Simulation summary

When Cs$_2$TlAlCl$_6$ (space group Fm$\bar{3}$m, cubic) (under biaxial strain of -0.75% in the (111) plane) is calculated with TASK, the reciprocal of the direction-averaged inverse hole effective mass is 1.499 mₑ.
When Ge2TeSe6 (space group C2/m) (-0.8% biaxial strain in the (010) plane) is calculated with HSE06 hybrid DFT, the computed band gap is 0.00 eV.
We ran r2SCAN meta-GGA on CuNi (space group Pmma, orthorhombic) and found that its near-Fermi-level density of states (DOS, window half-width ≈ 0.2 eV) is 1.105 states/eV per atom, its isotropic shear modulus μ (Hill approximation) is 68.82 GPa, its Young's modulus (Voigt–Reuss–Hill average) is 184.7 GPa, its Poisson's ratio (Voigt–Reuss–Hill average) is 0.342, its longitudinal acoustic velocity (polycrystalline average) is 5.540 km/s and its transverse sound velocity v$_t$ of the polycrystalline aggregate is 2.717 km/s. Experimentally, Cu0.5Ni0.5 (alloy, Fm-3m) has a Young's modulus of 200 GPa (film, homogeneous annealed foil, (111) texture, in-plane, microtensile test).
We ran HSE06 hybrid DFT on Ca8Te3SeF8 (space group C2/m) (on the lattice of Ca8Te3SeH8) and found that its computed band gap is 2.61 eV.
We ran SevenNet-0 (machine-learned potential) on AlB4NP4 (space group R3m) (at 5 GPa) (remark: doubtful: it relaxed to a cell whose proportions differ from the given one's by over 8%) and found that its mean atomic volume is 11.3 Å³/atom.
When V2GaC (space group P63/mmc) (+1% uniaxial strain along [1-100]) is calculated with r2SCAN+rVV10, the near-Fermi-level density of states (DOS, window half-width ≈ 0.2 eV) is 0.561 states/eV per atom, the total energy per atom referenced to zero strain is 1.077 meV per atom and the stress along the uniaxial loading direction (positive for tension) is 2.957 GPa.
We ran HSE06 hybrid DFT on RbSeO2F (space group P21/m) (remark: doubtful) and found that its electron band mass is 1.15 mₑ.
When Cs$_6$TaNbSe$_8$ (space group P$\bar{4}$3m, cubic) (lattice parameters set to Cs$_6$TaNbPo$_8$ values) is calculated with DFT (PBEsol), the electron band mass is 0.93 mₑ.
We ran r2SCAN+D3(BJ) on anti-CdCl2-type cesium oxide (space group R$\bar{3}$m, rhombohedral) and found that its lowest ω$_{opt}$(Γ) (< 0 if imaginary) is 54.34 cm-1.
We ran DFT (PBEsol) on Ti$_2$MoSe$_2$Te$_4$ (space group P3m1, trigonal) (remark: doubtful: it includes the strain energy of another functional's geometry) and found that its formation energy per atom is -0.63 eV per atom.
When Li$_2$NbVS$_4$ (space group P$\bar{6}$m2, hexagonal) is calculated with TM (remark: doubtful: the cell isn't fully relaxed), the electron band mass is 0.91 mₑ.
When MgPt4PdSb (space group P4/mmm) (-0.75% biaxial strain in the (001) plane) is calculated with PBEsol+DMFT, the maximum long-time d-shell magnetic moment in the paramagnetic phase is 0.017 μB, the largest instantaneous d-shell magnetic moment is 0.656 μB and the quasiparticle mass renormalization is 1.006.
When TaCoGa$_2$ (space group Cmcm, orthorhombic) is calculated with PET-OMat-S (machine-learned potential), the mean atomic volume is 14.5 Å³/atom.
We ran r2SCAN meta-GGA on W$_2$Mo (space group Cmcm, orthorhombic) (under biaxial strain of +2.4% in the (001) plane) and found that its lattice parameter along the a axis is 3.238 angstrom, its lattice parameter b is 13.74 angstrom, its c is 4.383 angstrom, its ρ$_{calc}$ is 15.79 g/cm3, its mean nearest-neighbour (NN) spacing is 2.725 angstrom and its minimum first-shell distance around Mo is 2.725 angstrom.
When Rh2Si2U (space group Fmmm, #69) (ε_biax = +2.25% in the (110) plane) is calculated with HSE06 hybrid DFT, the computed band gap is 0.00 eV.
When Ba$_4$BiI$_5$ (space group Immm, orthorhombic) is calculated with PET-OMAD-S (machine-learned potential), the mean atomic volume is 47.5 Å³/atom.